Computed values

gas-phase reaction AlEtCl2 → AlCl2 + Et; PBE0-D3(BJ); Al-L bond length in the reactant (L = leaving ligand, bound through C) 1.938 Å; total WMBO to the leaving ligand 0.83; compliance-based force constant of the bond that breaks 236 N/m; QTAIM charge of the leaving ligand in the reactant -0.69 e; De to unrelaxed fragments 359 kJ mol⁻¹